First-principles data

Compound	System	Theory	Remark	Result
reaction Ru(Me-amd)2(CO)2* → Ru(CH3NC(CH3)NCH2)(Me-amd)(CO)2* + H* on Ru(0001) precovered with 5.7 NH per nm²	1.59 nm² cell, Me-amd: N,N'-dimethylacetamidinate	optB88-vdW//rev-vdW-DF2	the same calculation in rev-vdW-DF2 missed its lab check on clean surfaces' barriers	intrinsic activation energy of the surface step, from the adsorbed reactant 0.54 eV; transition-state energy relative to the gas-phase reactant -2.75 eV
amorphous ternary oxide containing indium and gallium in a mole ratio of 1 to 5	O atom (bonded to 1 In and 2 Ga; 3.64 Å from the defect) at an O vacancy holding two H (charge +2; as one H on metal and a hydroxyl; the missing O was bonded to 3 Ga; nearest metals Ga at 1.8 Å, Ga at 2.1 Å, Ga at 2.1 Å, Ga at 3.1 Å and Ga at 3.6 Å)	r2SCAN	such values missed their lab check; a learned potential made the glass	oxygen-17 quadrupolar coupling C_Q 5.68 MHz; asymmetry ηQ of the quadrupole coupling tensor 0.15